[HSE06 hybrid DFT] MgRuPb2O6 (space group C2/m): density of states within about 0.2 eV of the Fermi level = 0.160 states/eV per atom, spin polarisation near the Fermi level = 97.82 %, largest spin moment on one atom = 1.524 μB
[AM05] NiAs-type magnesium telluride (space group P63/mmc): lowest optical phonon at the zone centre (negative if imaginary) = 93.57 cm⁻¹, mean electronic relative permittivity = 9.030, long-wavelength refractive index (mean over directions) = 3.005, birefringence (extraordinary less ordinary index) = 0.026
[OFR2] Ti2AgPtGa2 (space group P-6m2) (remark: doubtful: it includes the strain energy of another functional's geometry): energy of formation = -0.5 eV/atom
[AM05] ordered GaP0.4As0.6 (space group Imm2): hole mass (harmonic mean over directions) = 0.147 m_e
[r²SCAN+SOC] Ti6NbMoGe4 (space group C2/m) (remark: doubtful: it includes the strain energy of another functional's geometry): energy of formation = -0.5 eV/atom
[r2SCAN meta-GGA] YCoC2 (space group Amm2): density of states within about 0.2 eV of the Fermi level = 0.361 states/eV per atom, mean Fermi velocity = 2.312 10⁵ m/s, Drude plasma energy (mean over directions) = 2.110 eV, resistivity times mean free path, ρλ (mean over directions) = 29.32 10⁻¹⁶ Ω m²
[MACE-MPA-0 (machine-learned potential)] Ti2V2N3 (space group C2/m): energy of formation = -1.3 eV/atom
[HISS] Rh2MnAl (space group P4/mmm): calculated band gap = 0.0 eV
[DFT-LDA] barium tungsten oxide (BaWO4) (space group I41/amd): volume = 18 Å³/atom
[r2SCAN meta-GGA] Ca3PbS4 (space group P4/mmm): volume = 24 Å³/atom
[DFT (PBEsol)] Y2ZnAl (space group Imm2): energy relative to the Fm-3m structure = 71.44 meV/atom, Poisson's ratio (Hill average) = 0.301, longitudinal speed of sound in a polycrystal = 4.472 km/s, transverse speed of sound in a polycrystal = 2.386 km/s, elastic Debye temperature = 282.0 K
[HSE06 hybrid DFT] Ba4NiZn (space group P4/mmm): density of states within about 0.2 eV of the Fermi level = 0.923 states/eV per atom
[HSE06+D3(BJ)] ZnAsI (space group Cmcm): volume = 28 Å³/atom
[r²SCAN+D3(BJ)-ATM] K2CaTiS4 (space group P2/m): energy of formation = -1.8 eV/atom
[DFT (PBEsol)] Mg2CuAlSe4 (space group I-42m), (100) plane strained biaxially by +1.5%: energy relative to the unstrained cell = 1.825 meV/atom, mean in-plane stress, positive in tension = 0.818 GPa
[HSE06 hybrid DFT] Sc2Al3 (space group P4/m): calculated band gap = 0.0 eV
[HSE06 hybrid DFT] Ba5PbSr2Ta4O18 (space group P-6) (remark: doubtful: the cell and its end members may not have kept one structure): energy of mixing from Ba3SrTa2O9 and Pb3SrTa2O9 in the P63/m structure = 8.506 meV/atom
[r2SCAN meta-GGA] VW2CN2 (space group Amm2): volume = 10 Å³/atom
[HSE06 hybrid DFT] Mg3Ir2Ag (space group P4/mmm): calculated band gap = 0.0 eV
[DFT (PBEsol)] Fr2Tl3InCl6 (space group Amm2) (remark: doubtful: the cells may differ in a second way, such as a distortion that only some of them made, so their differences needn't come from the stated change): volume = 36 Å³/atom
[LAK] ordered In0.8Al0.2Sb (space group I-4m2): hole mass (harmonic mean over directions) = 0.097 m_e
[HSE06 hybrid DFT] Zn4SSeTe2 (space group Cm): volume = 25 Å³/atom
[PET-OMat-S (machine-learned potential)] In2Ga2AsSbP2 (space group Pm): longitudinal speed of sound in a polycrystal = 4.417 km/s, transverse speed of sound in a polycrystal = 2.515 km/s, elastic Debye temperature = 279.2 K
[HSE06 hybrid DFT] VFeB2 (space group Amm2), 10 GPa (remark: doubtful): lowest optical phonon at the zone centre (negative if imaginary) = 240.7 cm⁻¹